Within LAK on r²SCAN geometries, an In atom (with a share of the trapped electrons; neighbours O at 2.13, 2.15, 2.16 and 2.37 Å; nearest metal Zn at 2.78 Å; 2.76 Å from the defect) at an O vacancy holding one H (charge -1; as H on metal; the missing O was bonded to 2 In and 2 Zn; nearest metals In at 2.1 Å, Zn at 2.2 Å, Zn at 2.3 Å, In at 2.4 Å and In at 2.8 Å) in amorphous InGaZnO_x (In/Ga/Zn molar ratio 4/2/3) (remark: such values missed their lab check, which had only other elements; a learned potential made the glass; it may ionize in a larger cell; metals trap two of the electrons, and in HSE06 such forms are almost never as stable as charge +1) is found to have a quadrupole coupling C_Q of ¹¹⁵In of 292 MHz and a field-gradient asymmetry η of 0.43.
An O atom (bonded to 2 In, 1 Ga and 1 Zn at 1.98 to 2.23 Å) in amorphous InGaZnO4 (pristine, quenched model 6) was studied in HSE06 on r²SCAN geometries (remark: such values missed their lab check; a learned potential made the glass), where its quadrupole coupling C_Q of ¹⁷O equals -3.16 MHz.